At the MACE-MPA-0 (machine-learned potential) level, KNaTeO₃ (P3) shows a highest Γ-point phonon frequency of the simulation cell of 717.2 cm-1.